According to PET-OMat-S (machine-learned potential), Ga5N2PSb2 (R3m) (at 10 GPa) has a cell volume per atom of 17 Å³ per atom.